Formula  Symmetry  System  Method  Remark  Result
rhodium aluminum chloride (RhAlCl6)  -  nickel substitutional on rhodium (Ni_Rh) in a sheet, 1/4 substitution  r²SCAN+rVV10  -  E_vac − EF 7.22 eV
V-Pd-Au compound VPd5Au2  #139  -  DFT-PBEsol  -  cell volume per atom 14.9 Å³ per atom
Sr-Mg-Sn compound Sr2MgSn  #225  (110) surface plane, 17.0 Å thin film  r²SCAN+D3(BJ)-ATM  -  surface energy 0.61 J/m2
IrAsTe  Pmn21  -  PET-OMat-S+D3(BJ) (machine-learned potential)  -  polycrystalline shear modulus in the Voigt-Reuss-Hill approximation 71.54 GPa; VRH-averaged elastic modulus E 184.2 GPa; Poisson's ratio from the Hill-averaged bulk and shear moduli 0.288; longitudinal wave speed cL in a polycrystal 4.738 km s⁻¹; aggregate shear-wave velocity VS 2.587 km s⁻¹; ΘD (elastic) 314.1 K
SrMg2Rh  R3m  (11-20) surface, 4.6 Å film  DFT-PBEsol  -  electronic DOS in a window of about ±0.2 eV centered on the Fermi energy 0.536 states/eV per atom
Ti-Nb-Mo compound TiNb3Mo4  #47  vanadium substitutional on niobium (site 1 of 2), 1/12 substitution  r²SCAN+SOC  doubtful: it includes the strain energy of another functional's geometry  energy of substitution 0.22 eV
YLuGe2O7  #5  neutral hydrogen at an interstitial site (H_i), vs. pure elements, 33 atoms/cell  DFT (r2SCAN)  doubtful: it includes the strain energy of another functional's geometry  defect formation energy 2.51 eV
RbPd2F5  Imma  neutral Rb vacancy, 32-atom cell, from the pure elements  DFT (r2SCAN)  -  defect formation energy 4.34 eV
Nb-Ni-Al compound NbNi4Al  #216  -  DFT-PBEsol  -  cell volume per atom 12.1 Å³ per atom
AuAsS4  #2  neutral sulfur monovacancy (V_S) (site 2 of 4), supercell of 36 atoms  r²SCAN+D3(BJ)  -  average outward displacement of the defect's nearest neighbors -0.089 Å; maximum atomic displacement in the host lattice 0.458 Å
Ti-Cu-Al compound TiCu3Al2  #194  (10-10) surface plane, 10.6 Å thin film  hybrid DFT (HSE06)  doubtful: it includes the strain energy of another functional's geometry  surface energy 1.90 J/m2
(11-20) Hf2N2Se surface  #194  7.2 Å thin film  MS-PBEl  -  CBM depth below vacuum 4.18 eV
Li5PS4Cl2  #38  bismuth substitutional on sulfur (Bi_S) (4-fold site), 6.25% Bi-doped  DFT (LDA)  doubtful  cell spin magnetic moment 1 μB
manganese zinc gallium oxide (MnZnGa4O8)  #216  -  MACE-MPA-0 (machine-learned potential)  -  aggregate shear-wave velocity VS 3.328 km s⁻¹; ΘD (elastic) 498.4 K
Ca-La-Pt compound CaLa3Pt2  #26  (110) surface plane, 13.0 Å thin film  DFT-PBEsol  -  mean nearest-neighbor separation 2.878 Å; slab thickness between the outermost nuclei 11.87 Å; smallest interatomic separation 2.815 Å
Ni8Ga2Sb  C2/m  -  HSEsol  -  electronic DOS in a window of about ±0.4 eV centered on the Fermi energy 0.495 states/eV per atom